When ordered Cd0.375Zn0.625Br2 (C2, #5) (temperature: 200) is calculated with r²SCAN+rVV10, the proportion of heat-carrying phonon scattering due to four-phonon interactions in an r2SCAN BTE calculation at 200 K is 14.2 % and the thermal-conductivity-weighted median phonon mean free path at 200 K from r2SCAN BTE calculations is 19.1 nm.
When La3Sc2Al3O12 (Ia-3d, #230) (temperature: 200) is calculated with r²SCAN, the proportion of heat-carrying phonon scattering due to four-phonon interactions in an r2SCAN BTE calculation at 200 K is 2.0 %.